{"formula": "O vacancy with added H near the amorphous HfO₂/amorphous In₃GaZn₂O₈ interface", "case": "0.5 Å into the a-In₃GaZn₂O₈ from interface 2", "xc": "HISS", "remark": "one site in one model; shallow levels aren't counted; the passivant doesn't stay bonded at the defect; includes a wider rearrangement of the stack", "energetically favored charge state with the Fermi level at the top of the valence band of amorphous In₃GaZn₂O₈ [e]": 3, "defect charge state with the Fermi level at the conduction band edge of amorphous In₃GaZn₂O₈ [e]": 1}